DFT results

r²SCAN gives ZrScCS [P6₃mc] an absorptive part ε2 of the interband dielectric function averaged from 800 to 2500 nm of 2.0. r²SCAN+U gives Co₄Tb₂Ba₂O₁₁ [P2] an absorptive part ε2 of the interband dielectric function averaged from 800 to 2500 nm of 4.3.